Simulation summary

Calculations on In₂SbTe (space group R3̄m, No. 166) with r²SCAN+rVV10 yield a bulk modulus of 55 GPa. With r²SCAN+rVV10, we obtain for Ca₂RuC₁₈H₁₈Br₆ (space group P3̄, No. 147) a bulk modulus of 45 GPa. With r²SCAN, we obtain for La₆Ir₃O (space group Cmc2₁, No. 36) a bulk modulus of 64 GPa. Calculations on Ca₂FeOsO₆ (space group Cm, No. 8) with r²SCAN+U yield a bulk modulus of 172 GPa. With r²SCAN+rVV10, we obtain for B8AsP (space group R3m) a bulk modulus of 186 GPa. With GGA-PBEsol, we obtain for NdZn₃Pb (space group I4mm, No. 107) a bulk modulus of 70 GPa. Calculations on ScSbS₃ (space group Pnma, No. 62) with r²SCAN+rVV10 yield a bulk modulus of 16 GPa. Calculations on Co₂Al₉ (space group P2₁/c, No. 14) with r²SCAN yield a bulk modulus of 116 GPa.